Calculated properties

According to LDA, cubic NbO in No. 221 ((110) in-plane biaxial strain of +3%) has an average DOS within approximately ±0.2 eV of the Fermi level of 0.426 states/eV per atom, an E_strained − E_unstrained of 32.38 meV atom⁻¹ and an average in-plane stress (σ_xx + σ_yy)/2 (tensile > 0) of 14.06 GPa. According to HSE06, orthorhombic PdSi in No. 63 has an average DOS within approximately ±0.2 eV of the Fermi level of 0.242 states/eV per atom and an average electron speed at the Fermi level of 6.637 10⁵ m/s. At the revTPSS level, trigonal Ru₂NiAl₃ in No. 164 (P = 2.5 GPa) shows an average DOS within approximately ±0.2 eV of the Fermi level of 0.227 states/eV per atom. At the r2SCAN-L level, Ag2SiSe3 in Imm2 shows an average DOS within approximately ±0.2 eV of the Fermi level of 0.048 states/eV per atom. At the LDA level, tetragonal SnTiGe₂Te₂ in No. 99 (under uniaxial strain of +2.4% in the [001] direction, other dimensions fixed) shows an average DOS within approximately ±0.2 eV of the Fermi level of 0.461 states/eV per atom, an E_strained − E_unstrained of 3.715 meV atom⁻¹ and a uniaxial stress (+ tensile, − compressive) of 2.096 GPa. At the LDA level, ZrIrCoAl in F-43m shows an average DOS within approximately ±0.2 eV of the Fermi level of 0.593 states/eV per atom, an average electron speed at the Fermi level of 3.140 10⁵ m/s, a spin polarization near E_F of -1.41 % and a maximum site-projected spin moment of 0.706 μ_B. According to r2SCAN+rVV10, tetragonal Ti₃Ag₄ in No. 139 has an average DOS within approximately ±0.2 eV of the Fermi level of 0.449 states/eV per atom, a spin polarization near E_F of -1.04 % and a maximum site-projected spin moment of 0.740 μ_B. According to HSE12, hexagonal Sc₃C in No. 193 (lattice fixed to that of Sc₃O) has an average DOS within approximately ±0.2 eV of the Fermi level of 0.764 states/eV per atom. At the r2SCAN+D3(BJ)-ATM level, monoclinic NbSi₃C₄ in No. 8 shows an average DOS within approximately ±0.2 eV of the Fermi level of 0.350 states/eV per atom. According to PBEsol, tetragonal YScPt in No. 129 has an average DOS within approximately ±0.2 eV of the Fermi level of 1.629 states/eV per atom, a directionally averaged bare plasma frequency of 3.208 eV, a ħω_p,ab of 3.098 eV, a free-carrier plasma energy in the c direction of 3.417 eV, a directionally averaged resistivity–mean free path product of 12.20 10⁻¹⁶ Ω m² and a basal-plane ρλ of 13.05 10⁻¹⁶ Ω m². According to HSEsol, infinite-layer LaNiO₂ has an average DOS within approximately ±0.2 eV of the Fermi level of 0.071 states/eV per atom, a spin polarization near E_F of 67.75 % and a maximum site-projected spin moment of 0.984 μ_B. According to r2SCAN+SOC, MnAgZnIn in P4mm (remark: doubtful) has an average DOS within approximately ±0.2 eV of the Fermi level of 0.374 states/eV per atom. According to AM05, trigonal TaWNb₂C₄ in No. 156 has an average DOS within approximately ±0.2 eV of the Fermi level of 0.660 states/eV per atom. At the optB86b-vdW level, trigonal HfMo₂C₂N in No. 156 shows an average DOS within approximately ±0.2 eV of the Fermi level of 0.332 states/eV per atom. At the HSE06 level, orthorhombic Ni₂As in No. 71 shows an average DOS within approximately ±0.2 eV of the Fermi level of 0.361 states/eV per atom and an average electron speed at the Fermi level of 6.765 10⁵ m/s. At the PBEsol level, monoclinic Zr₂V₂CN₃ in No. 6 shows an average DOS within approximately ±0.2 eV of the Fermi level of 0.374 states/eV per atom, a Voigt–Reuss–Hill shear modulus of 167.5 GPa, a VRH Young's modulus of 415.6 GPa, a ν (Hill average) of 0.240, an isotropic aggregate V_P of 8.474 km/s and a speed of sound (shear waves, polycrystal) of 4.954 km/s. At the r2SCAN level, orthorhombic VIr in No. 63 shows an average DOS within approximately ±0.2 eV of the Fermi level of 0.539 states/eV per atom. According to r2SCAN, trigonal LuZr₂N₃ in No. 164 has an average DOS within approximately ±0.2 eV of the Fermi level of 0.248 states/eV per atom, a Voigt–Reuss–Hill shear modulus of 163.6 GPa, a VRH Young's modulus of 398.9 GPa, an elastic constant C11 of 444.3 GPa, an elastic constant C12 of 124.0 GPa and an elastic constant C13 of 138.5 GPa. At the vdW-DF2 level, TiS in P63/mmc (+4.5% shear strain between [11-20] and [1-100]) shows an average DOS within approximately ±0.2 eV of the Fermi level of 0.818 states/eV per atom, an average electron speed at the Fermi level of 2.355 10⁵ m/s, an E_strained − E_unstrained of 3.731 meV atom⁻¹ and a shear stress τ of 1.962 GPa. According to r2SCAN, hcp Au in No. 194 ([112̄0] axis strained uniaxially by -0.5%) has an average DOS within approximately ±0.2 eV of the Fermi level of 0.278 states/eV per atom and an average electron speed at the Fermi level of 14.02 10⁵ m/s. At the r2SCAN level, tetragonal Sr₂CuO₄ in No. 139 (P = 16 GPa) shows an average DOS within approximately ±0.2 eV of the Fermi level of 0.169 states/eV per atom. According to r2SCAN, Ti6InGa in P-6m2 (on the lattice of Ti6InBi) has an average DOS within approximately ±0.2 eV of the Fermi level of 0.861 states/eV per atom. At the vdW-DF3-opt1 level, L12 TiIr₃ in No. 221 shows an average DOS within approximately ±0.2 eV of the Fermi level of 0.702 states/eV per atom and an average electron speed at the Fermi level of 4.835 10⁵ m/s. According to r2SCAN, tetragonal Ag₃CuAl₄ in No. 123 has an average DOS within approximately ±0.2 eV of the Fermi level of 0.353 states/eV per atom.